Crystal, Symmetry, Case, Theory, Remark, Typical distance from Cu to the nearest Cu [Å], Typical distance from Cu to the nearest Ni [Å], Typical distance from Cu to the nearest Si [Å], Typical distance from Ni to the nearest Ni [Å], Typical distance from Ni to the nearest Si [Å], Typical distance from Si to the nearest Si [Å]
NiSi, No. 62, "randomly distributed substitutional Cu on Ni sites, 12.0 per 100 lattice sites, or 24% of the Ni sites", DFT-PBEsol, "a cell changed shape, which a film might not allow", 2.66, 2.63, 2.33, 2.65, 2.27, 2.63